Computed values

Crystal  Space group  System  Method  Remark  Result
diffusion of the pair of substitutional Al and a vacancy on Ti sites along the Σ5 (310)[001] symmetric tilt grain boundary in rock-salt TiN  -  -  r²SCAN  not checked against measurements  migration barrier along [001] 3.09 eV; migration barrier along [1$\bar{3}$0] 2.65 eV; lowest-direction migration energy relative to bulk -1.16 eV; migration barrier in the easiest direction minus the bulk's, plus the segregation energy -1.37 eV
Al8Mo3  C2/m  Al vacancy, cell with β = 101°  GGA-PBEsol  the same calculation in r2SCAN missed its lab check on diffusion in compounds  energy barrier for migration in the a direction, E$_m$ 1.03 eV; sum of defect formation energy and migration barrier along a, stoichiometric crystal at 300 °C 3.14 eV; b-axis migration barrier 0.64 eV; Q$_b$ (formation plus migration), stoichiometric composition at 300 °C 2.75 eV; E$_m$ (∥ b) from the lowest metastable minimum on the path 0.55 eV
ZrN  Fm-3m  Ni migration by the vacancy mechanism, on N's site, paired with a vacancy of N  RPBE on r²SCAN geometries  not checked against measurements; activation energies built on it missed their lab check  migration energy for three-dimensional diffusion 2.79 eV; energy of the highest solute–vacancy exchange transition state above the lowest-energy solute–vacancy pair 2.48 eV
3C-GaP  -  Li diffusing interstitially, path: the lowest for long-range travel, charge +1  r²SCAN  not checked against measurements  migration barrier 0.65 eV; activation volume for migration (positive when the barrier increases with pressure) 2.1 Å3; slope of migration energy vs. tensile biaxial strain in the (001) plane -13 meV/%; (∂E$_m$/∂ε)_min over orientations, uniaxial stress along [110], tension positive -17 meV/%; max. dE_m/dε over orientations (uniaxial stress ∥ [110], tensile ε > 0) 4 meV/%
single Si vacancy at the mixed Si/Y-terminated YSi(001) surface (CrB type)  -  ideal cut  GGA-PBEsol  the same calculation in r2SCAN missed its lab check on pure metals' adatoms; this ideal face wouldn't be stable in equilibrium  migration barrier along [100] 1.56 eV; sum of formation and migration energies for diffusion along [100], stoichiometric composition at 300 °C 2.51 eV; migration barrier perpendicular to [100] 2.36 eV; activation energy for diffusion perpendicular to [100] (formation + migration), stoichiometric crystal at 300 °C 3.32 eV
Si adatom on the Si-terminated (10$\bar{1}$2) surface of C40 VSi$_2$  -  ideal cut, lowest-energy termination  GGA-PBEsol  the same calculation in r2SCAN missed its lab check on pure metals' adatoms; a lower path may exist; uses lower magnetic states in which it wasn't relaxed; this ideal face wouldn't be stable in equilibrium  migration barrier perpendicular to [010] 1.17 eV; E$_{TS}$ − E(lowest metastable state) on the migration path across [010] 1.17 eV
Si vacancy on the Si-terminated C40-TaSi$_2$(10$\bar{1}$0) surface  -  top atoms shifted to the lowest form found in the cut's own cell  r²SCAN  this method missed its lab check on pure metals' adatoms; a lower form of the defect may exist; this form of the face wouldn't be stable in equilibrium  migration barrier along [010] 1.13 eV; sum of formation and migration energies for diffusion along [010], stoichiometric composition at 300 °C 1.40 eV; migration barrier perpendicular to [010] 2.25 eV; activation energy for diffusion perpendicular to [010] (formation + migration), stoichiometric crystal at 300 °C 2.52 eV
diffusion of the Cu vacancy along the (112)[1-10] symmetric tilt grain boundary in θ-CuAl2  -  -  r²SCAN  not checked against measurements  migration barrier along [1$\bar{1}$0] 1.40 eV; migration barrier along [11$\bar{1}$] 1.40 eV; lowest-direction migration energy relative to bulk 0.56 eV; migration barrier in the easiest direction minus the bulk's, plus the segregation energy -0.23 eV
TiAlN$_2$  I4$_1$/amd  vacancy-assisted diffusion of substitutional Zn on N sites, an ordered alloy  r²SCAN  not checked against measurements; activation energies built on it missed their lab check  migration energy for three-dimensional diffusion 3.66 eV; energy of the highest solute–vacancy exchange transition state above the lowest-energy solute–vacancy pair 0.88 eV
diffusion of the Mo self-interstitial along the coincidence interface of tetragonal MoSi2(110) with Si-terminated 3C-SiC(111)  -  matched at 4:9 surface cells, rotated by 0.1°, SiC strained by -2% and -2.3%  GGA-PBEsol  the same calculation in r2SCAN missed its lab check; an idealized interface; the defect's lowest form includes an antisite, and might come apart; may depend on the cell's width  migration barrier along [$\bar{1}$11] 2.29 eV; in-plane diffusion barrier normal to [$\bar{1}$11] 2.29 eV; lowest-direction migration energy relative to bulk 1.06 eV; migration barrier in the easiest direction minus the bulk's, plus the segregation energy -4.04 eV
Cu  Fm$\bar{3}$m  Ag diffusion by exchange with a vacancy, on Cu's site, paired with a vacancy of Cu  PBEsol on r²SCAN geometries  not checked against measurements  migration energy for three-dimensional diffusion 0.81 eV; energy of the highest solute–vacancy exchange transition state above the lowest-energy solute–vacancy pair 0.68 eV; binding energy of the solute–vacancy pair (positive values mean binding) 0.14 eV
Ti$_5$Si$_3$  P6$_3$/mcm  vacancy on the Ti sublattice ($\mathrm{V_{Ti}}$)  GGA-PBEsol  the same calculation in r2SCAN missed its lab check on diffusion in compounds  E$_m$ in the basal plane 3.04 eV; E$_a$ for diffusion in the a–b plane, formation energy included, stoichiometric material at 300 °C 5.90 eV; migration barrier along c 1.57 eV; c-axis diffusion activation energy Q, E$_f$ + E$_m$, stoichiometric composition at 300 °C 4.43 eV
diffusion of the interstitial H in bulk diamond-cubic Si  -  charge +1  HSE  not checked against measurements; no finite-size charge correction  migration energy 0.50 eV
B1 TaC  -  H diffusing interstitially, path: the lowest for long-range travel  r²SCAN  not checked against measurements  migration barrier 0.37 eV; activation volume for migration (positive when the barrier increases with pressure) -0.9 Å3; slope of migration energy vs. tensile biaxial strain in the (001) plane 29 meV/%; change in migration barrier per unit tensile strain, uniaxial stress along [100] 12 meV/%
body-centered cubic W  -  vacancy-assisted diffusion of substitutional Ge on W sites, path: the lowest for long-range travel  GGA-PBEsol  -  migration barrier 2.05 eV
diffusion of the interstitial O in bulk Al3Sc  -  -  GGA-PBEsol  the same calculation in r2SCAN missed its lab check  migration energy 0.43 eV